{"formula": "ordered Sn₀.₅Si₀.₅O₂", "sg": "No. 7", "case": "(010) facet, 5.3 Å thick", "xc": "PBEsol", "γ_surf [J m-2]": 0.62}
{"formula": "Co2 Fe2 Ni1", "sg": "No. 12", "case": "(001) facet, 16.4 Å thick", "xc": "PET-OMat-S (machine-learned potential)", "γ_surf [J m-2]": 2.63}
{"formula": "alpha-cristobalite GeO₂", "sg": "No. 92", "case": "(001) facet, 11.0 Å thick", "xc": "SevenNet-0 (machine-learned potential)", "γ_surf [J m-2]": 1.35}
{"formula": "L12 LaTl₃", "case": "(111) facet, 8.3 Å thick", "xc": "SevenNet-0 (machine-learned potential)", "γ_surf [J m-2]": 0.39}
{"formula": "Mo2 W1", "sg": "No. 69", "case": "(001) facet, 13.3 Å thick", "xc": "EAM (force field)", "γ_surf [J m-2]": 2.06}
{"formula": "Na1 Sb1 Zn1", "sg": "No. 129", "case": "(100) facet, 11.0 Å thick", "xc": "r2SCAN+D3(BJ)", "remark": "doubtful: it includes the strain energy of another functional's geometry", "γ_surf [J m-2]": 0.57}
{"formula": "Mg1 Ni1 O2", "sg": "No. 166", "case": "(112̄0) facet, 6.0 Å thick", "xc": "PET-OMat-S (machine-learned potential)", "γ_surf [J m-2]": 2.02}
{"formula": "ordered AlP₀.₅As₀.₅", "sg": "No. 160", "case": "(112̄0) facet, 11.8 Å thick", "xc": "PET-OMat-S+D3(BJ) (machine-learned potential)", "γ_surf [J m-2]": 1.04}
{"formula": "Bi1 S2", "sg": "No. 12", "case": "(001) facet, 4.4 Å thick", "xc": "PBE+D3(BJ)", "remark": "doubtful: it includes the strain energy of another functional's geometry", "γ_surf [J m-2]": 0.31}
{"formula": "Ni2 Sc2 Sn1", "sg": "No. 127", "case": "(100) facet, 3.5 Å thick", "xc": "r²SCAN", "remark": "doubtful: it includes the strain energy of another functional's geometry", "γ_surf [J m-2]": 1.56}
{"formula": "Sc2InN3", "sg": "P-3m1", "case": "(10-10) surface, 5.6 Å film", "xc": "r²SCAN", "γ_surf [J m-2]": 3.02}
{"formula": "L12 ScAl₃", "case": "(111) facet, 11.8 Å thick", "xc": "PET-OMat-S (machine-learned potential)", "γ_surf [J m-2]": 1.13}